Computed values

InGaZnO₄ (amorphous, quench rate = 3 K/ps), In atom (bonded to 5 O; 3.78 Å from the defect) at an O vacancy holding one H (charge -1; as H on metal; the missing O was bonded to 2 Ga and 1 Zn; nearest metals Zn at 1.4 Å, Ga at 1.4 Å, Ga at 2.0 Å, Zn at 3.4 Å and Zn at 3.7 Å)
functional: LAK on r²SCAN geometries
remark: such values missed their lab check, which had only other elements; a learned potential made the glass; it may ionize in a larger cell; metals trap two of the electrons, and in HSE06 such forms are almost never as stable as charge +1
C_Q (e²qQ/h) of ¹¹⁵In: -135 MHz